Compound, System, Method, Remark, "Adsorption energy, negative when adsorption is favourable [eV]"
CF4 adsorbed on the β-Si3N4(0001) surface bearing 6.0 F and 6.0 NH groups per nm², "coverage 0.67 per nm², intact", RPBE-D3//r²SCAN+rVV10, not checked against measurements, -0.16
"WCl5/monoclinic HfO2(-111) adsorption system, bare surface", "coverage 0.76 per nm², intact", r²SCAN+rVV10, not checked against measurements, -3.73